PBE0-D3(BJ)/SMD//B3LYP-D4 gives aqueous-phase Si–F bond cleavage by H2O in a Si(SiH3)3–F cluster representing silicon after halogen etching (6 further explicit waters, in pure water, associative path) (remark: this method missed its lab check) a G_rel of the intermediate (adduct, 25 °C, separated reactants as reference) of 55.0 kJ mol⁻¹.
r2SCAN gives an O atom (bonded to 3 Ga at 1.85 to 1.87 Å) in amorphous Ga-Zn-O with Ga:Zn = 5:1 (defect-free, quenched sample 8) (remark: such values missed their lab check; a learned potential made the glass) a C_Q (e²qQ/h) of ¹⁷O of 5.99 MHz and an asymmetry parameter of the nuclear quadrupole interaction of 0.03.
transition-state theory on ωB97M-V//r2SCAN+rVV10 predicts that the reaction O-SiHCl2* + H2O → O-SiHCl(OH)* + HCl (co-reactant's ligand exchange; following O-H* + SiHCl3 → O-SiHCl2* + HCl; the grafted Si is bonded to one O of the surface) on amorphous InGaZnO4 with 6.9 OH per nm² (1.16 nm² cell) (remark: r2SCAN+rVV10 missed its lab check on barriers; a higher saddle may lie on the way; a lower path may exist; one patch of a glass that a learned potential made) has a log rate (base 10, s⁻¹ per free site) with the gas at 1 Torr as the initial state, at 100 °C of -4.8, a log rate (base 10, s⁻¹ per free site) with the gas at 1 Torr as the initial state, at 200 °C of -3.6, a log rate (base 10, s⁻¹ per free site) with the gas at 1 Torr as the initial state, at 300 °C of -2.8, a log rate (base 10, s⁻¹ per free site) with the gas at 1 Torr as the initial state, at 400 °C of -2.2, a base-10 logarithm of the rate constant (s⁻¹) at 100 °C, with the adsorbed state as the initial state of -2.3 and a base-10 logarithm of the rate constant (s⁻¹) at 200 °C, with the adsorbed state as the initial state of 0.7.
LAK on r2SCAN geometries predicts that F-43m 3C-SiC with Be impurities filling 3.12% of the C sites (N_Be = 1.5×10²¹ cm⁻³) (periodic array of neutral dopants, at the undoped r2SCAN lattice, site symmetry -42m, no spin-orbit coupling) (remark: not checked against measurements; another form is close in energy, and other methods may prefer it) has a doping-induced shift of the lowest level of the split conduction band edge (minority spin) of 0.064 eV, a weight of the conduction band minimum (CBM) state in its lowest split level, minority spin of 33 %, a minority-spin CB edge shift (doped − undoped), second-lowest split level of 0.135 eV and a minority-spin spectral weight of the second-lowest CBM sublevel of 64 %.
r2SCAN+rVV10 gives Ni_4 cluster on the hydroxylated (-111) surface of monoclinic HfO2 with 2.3 nm⁻² terminal OH and 2.3 nm⁻² bridging OH (unreacted with the surface) (remark: this method missed its lab check) a heaped or upright minus flat-lying energy difference of 0.02 eV.
r2SCAN+rVV10//rev-vdW-DF2 gives MoBr3(ads) on hex. MoSi2(10-11) (Si-term.) (remark: the same calculation in rev-vdW-DF2 missed its lab check on binding energies; the surface itself rearranges; some starts fell apart, so it may be short-lived) a harmonic-oscillator adsorption free energy at 10 Pa, 200 °C of -2.45 eV, a harmonic-oscillator adsorption free energy at 10 Pa, 300 °C of -2.15 eV and a harmonic-oscillator adsorption free energy at 10 Pa, 400 °C of -1.85 eV.
HSE06 gives a complex of titanium at the aluminum position and scandium at the aluminum position (TiAl–ScAl) in Al1 N1 (charge -1, spin 1, about Cs symmetry, nucleus: Al with 4 N at 1.85 to 1.92 Å, 3.27 Å from the atom with the most spin, mean of 2 alike) an e²qQ/h of ²⁷Al of -4.80 MHz, a nuclear quadrupole coupling asymmetry η of 0.65, a spin-up minus spin-down electron count in the atom's Voronoi cell of 0.005 electrons, a s-orbital spin population in the atom's PAW sphere of 0.001 electrons, a p-projected spin magnetization within the atom's PAW sphere of 0.001 electrons and an atomic d spin population ρ_d (PAW sphere) of 0.001 electrons.
HSE06 predicts that phosphorus at the lanthanum position (PLa) in cubic La2O3 [Ia-3] (on the 8a site with 6 O neighbours at a mean 2.45 Å) (remark: r2SCAN misplaces the host's 4f levels; the host's gap may be too narrow) has a charge-state transition level (0/2+) referenced to the VBM of 3.38 eV and a charge-state transition level (0/2+) under the CBM of 1.57 eV.
PBEsol ΔSCF on r2SCAN+rVV10 geometries predicts that a W atom (bonded to 5 Cl, and to 3 Ir of the surface) of intact adsorbed WCl5 on Ir(111) (clean surface) (coverage 0.98 per nm²) (remark: not checked against measurements; about the mean of a spin-split line; less sure for a transition metal in a compound) has a work-function-corrected W 4f7/2 binding energy shift vs. W with 6 bonded F neighbours in WF6 vapour (Φ of the adsorbate-free surface added) of -7.16 eV.
r2SCAN+rVV10 gives the band of the Zn-O stretch of OH bonded to Mo and Zn (one mode per cell) at the reacting site after the step O-H* + MoO2Cl2 → O-MoO2Cl* + HCl on hydroxylated wurtzite ZnO(0001) (5.6 bridging OH/nm²) (1.1 nm² cell) (remark: the slab has an unscreened polarization field; the product may have lower forms) an average length of the bonds undergoing the stretching vibration of 2.075 Å and a bond-projected interatomic force constant in Cartesian coordinates of 2.5 eV/Å².
PW6B95-D3(BJ)//ωB97X-D3(BJ) gives the gas-phase abstraction Ir(EtCp)(CO)2 + H → Ir(cyclo[C(CHCH3)CHCHCHCH])(CO)2 + H2 (remark: the same calculation in ωB97M-V missed its lab check on activation energies) a H(TS) − H(separated reactants) at 298 K on the doublet (S = 1/2) surface of 13.8 kJ mol⁻¹.
harmonic transition-state theory on r2SCAN+rVV10//rev-vdW-DF2 predicts that the reaction Al(CH3)* → Al* + CH3* on Al/Rh-terminated RhAl(110) precovered with 4.0 Cl per nm² (1.01 nm² cell) (remark: the same calculation in rev-vdW-DF2 missed its lab check on clean surfaces' barriers; the layer rearranges into a higher form than its reference, and a lower one may exist; an adsorbed state may be short-lived; the barrier may be too high, as the path starts above the reactants' lowest state) has a log₁₀(k_−1/s⁻¹), reverse step, per site with θ = 1 for each reacting adsorbate, T = 300 °C of 10.1.